* monoclinic Zn3TeSe2 in Cc: r²SCANh static dielectric constant κ 9.6
* CaCd2Sb2 in P-3m1: r2SCAN meta-GGA heat of formation -0.59 eV atom⁻¹
* triclinic strontium metagermanate in P-1: r2SCAN meta-GGA shear modulus 34 GPa, E-modulus 88 GPa
* monoclinic La5Se7 (lanthanum selenide) in C2/m: r²SCAN, from the optical spectrum Drude plasma energy ħω_p 1.76 eV
* monoclinic PaCF in C2/m: r2SCAN meta-GGA computed band gap 0.00 eV
* Bi4Te3S3 in R3m, (10-17) surface: r²SCAN+D4 γ_surf 0.46 J m-2
* Sr2ZnOsO6 in P21/c, gap: HSE06, wavelength: 193, period: 100, width: 30, height: 150: r²SCAN, with independent particles index of refraction of the film at 193 nm 2.28, film extinction coefficient at 193 nm 0.84
* cubic Ti3AlN (titanium aluminum nitride) in Pm-3m: r2SCAN meta-GGA calculated density 4.41 g/cm3, energy above the lowest-energy combination of other phases 54 meV atom⁻¹, cohesion energy 5.52 eV atom⁻¹, Fermi-level density of states 0.78 per eV per atom